Computed values

crystal & space group & case & method & result \\
\hline
CsK4SbTe & P4/mmm & temperature: 300 & Boltzmann equation in r2SCAN+rVV10 & average κ$_{lat}$ (r2SCAN+vdW, 300 K) 0.65 W m⁻¹ K⁻¹ \\
wurtzite-derived magnesium germanium nitride & - & temperature: 300 & Boltzmann equation in r2SCAN+rVV10 & average κ$_{lat}$ (r2SCAN+vdW, 300 K) 66.6 W m⁻¹ K⁻¹; lattice contribution to the thermal conductivity along the least conducting axis at 300 K, calculated by solving the BTE with the r²SCAN functional 64.26 W m⁻¹ K⁻¹; lattice thermal conductivity anisotropy ratio κ$_{max}$/κ$_{min}$ at 300 K (BTE, r2SCAN) 1.11; average relative linewidth ⟨Γ/ω⟩ at 300 K from the r2SCAN phonon Boltzmann equation 0.4 %; wave-like tunneling fraction of the lattice thermal conductivity at 300 K from the Boltzmann transport equation with r2SCAN 0.0 % \\